compound  space group  system  functional  remark  result
gaseous MnCp(C2Me2)(CO)  -  name: (2-butyne)(carbonyl)(cyclopentadienyl)manganese  binary-encounter-Bethe (BEB) theory on G0W0 levels//ωB97X-D3(BJ)  not checked against measurements; a ground state's spin is unsure  electron-impact ionization rate coefficient (Maxwellian electrons, kT = 2 eV) 1.5e-15 m³/s; electron-impact ionization rate coefficient (Maxwellian electrons, kT = 3 eV) 8.6e-15 m³/s; electron-impact ionization rate coefficient (Maxwellian electrons, kT = 5 eV) 4.6e-14 m³/s; electron-impact ionization rate coefficient (Maxwellian electrons, kT = 10 eV) 2.1e-13 m³/s
reaction ScCp3* + H* → ScCp2* + CpH* on Al/Sc-terminated Al3Sc(111) precovered with 6.9 H per nm²  -  slab cell with a surface area of 2.03 nm²  RPBE//rev-vdW-DF2  the surface itself rearranges; the search may have missed a lower arrangement of the layer; a lower path, on which other bonds change too, may exist; only an estimate, as no saddle converged  activation barrier from the separately adsorbed reactants 1.50 eV
cubic indium phosphide  F-43m  (S$_{\mathrm{P}}$ + Va$_{\mathrm{In}}$) complex, 0 charge state, spin-1, near-Cs symmetry  HSE  such values missed their lab check; the ground state is unsure; not corrected for spin contamination; values under 150 MHz may be the supercell's  zero-field splitting D (spin-spin part only) -1055 MHz; size of the zero-field splitting E (spin-spin part only) 109 MHz
amorphous oxide of Ga and Zn in the atomic ratio 1:2  -  O atom (bonded to 1 Ga and 3 Zn; 3.20 Å from the defect) at an O vacancy holding one H (charge +1; as H on metal; the missing O was bonded to 3 Ga; nearest metals Ga at 1.8 Å, Ga at 1.9 Å, Ga at 2.5 Å, Zn at 3.4 Å and Zn at 3.6 Å)  r²SCAN  such values missed their lab check; a learned potential made the glass; includes a lasting rearrangement of the glass  quadrupole coupling C_Q of ¹⁷O -2.40 MHz; field-gradient asymmetry η 0.85